## Ni<sub>6</sub>SrSi<sub>4</sub> (P-6m2, no. 187)
r2SCAN results
C<sub>abs</sub>/V of a small sphere in water (400–700 nm): 19 μm²/μm³
C<sub>abs</sub>/V of a small sphere in water (700–1350 nm): 7.1 μm²/μm³

## La<sub>5</sub>Sb<sub>3</sub>Br (P6<sub>3</sub>/mcm, no. 193)
r2SCAN+rVV10 results
C<sub>abs</sub>/V of a small sphere in water (400–700 nm): 13 μm²/μm³
C<sub>abs</sub>/V of a small sphere in water (700–1350 nm): 12 μm²/μm³

## InBa (I4/mmm, no. 139)
r2SCAN results
C<sub>abs</sub>/V of a small sphere in water (400–700 nm): 23 μm²/μm³
C<sub>abs</sub>/V of a small sphere in water (700–1350 nm): 6.5 μm²/μm³

## Ag3Au2In (C2/c)
r2SCAN results
C<sub>abs</sub>/V of a small sphere in water (400–700 nm): 24 μm²/μm³
C<sub>abs</sub>/V of a small sphere in water (700–1350 nm): 2.3 μm²/μm³

## Fe3CoAl4 (P4/mmm)
r2SCAN results
C<sub>abs</sub>/V of a small sphere in water (400–700 nm): 15 μm²/μm³
C<sub>abs</sub>/V of a small sphere in water (700–1350 nm): 3.7 μm²/μm³

## InNb<sub>2</sub>Hf (P4/mmm, no. 123)
r2SCAN results
C<sub>abs</sub>/V of a small sphere in water (400–700 nm): 12 μm²/μm³
C<sub>abs</sub>/V of a small sphere in water (700–1350 nm): 4.5 μm²/μm³

## Sc2CuZn5 (Cmcm)
r2SCAN results
C<sub>abs</sub>/V of a small sphere in water (400–700 nm): 24 μm²/μm³
C<sub>abs</sub>/V of a small sphere in water (700–1350 nm): 3.8 μm²/μm³

## GaPdZr (P-6m2, no. 187)
r2SCAN results
C<sub>abs</sub>/V of a small sphere in water (400–700 nm): 15 μm²/μm³
C<sub>abs</sub>/V of a small sphere in water (700–1350 nm): 5.4 μm²/μm³

## CaAg3 (P63/mmc)
r2SCAN results
C<sub>abs</sub>/V of a small sphere in water (400–700 nm): 50 μm²/μm³
C<sub>abs</sub>/V of a small sphere in water (700–1350 nm): 1.6 μm²/μm³

## Al<sub>4</sub>Cu<sub>2</sub>La<sub>3</sub> (C2/m, no. 12)
r2SCAN results
C<sub>abs</sub>/V of a small sphere in water (400–700 nm): 18 μm²/μm³
C<sub>abs</sub>/V of a small sphere in water (700–1350 nm): 5.3 μm²/μm³

## CsKCd2BiSb (P3m1)
r2SCAN+rVV10 results
C<sub>abs</sub>/V of a small sphere in water (400–700 nm): 9.8 μm²/μm³
C<sub>abs</sub>/V of a small sphere in water (700–1350 nm): 2.7 μm²/μm³

## PtPd<sub>4</sub>Sr<sub>2</sub>Ge<sub>3</sub> (P-4m2, no. 115)
r2SCAN results
C<sub>abs</sub>/V of a small sphere in water (400–700 nm): 30 μm²/μm³
C<sub>abs</sub>/V of a small sphere in water (700–1350 nm): 6.0 μm²/μm³